First-principles data

* Cr7(PO4)6 (space group No. 2): r2SCAN+U modulus of elasticity in shear 69 GPa, modulus of elasticity 178 GPa
* Ni18MnO20 (space group No. 139): r2SCAN+U modulus of elasticity in shear 102 GPa, modulus of elasticity 262 GPa